Sc₂OsSi (Fm3̄m, cubic); r2SCAN+rVV10; formation energy -0.53 eV per atom
Ti₃Be₂(2 0 1) surface (P4/mbm, tetragonal); r2SCAN; work function 4.01 eV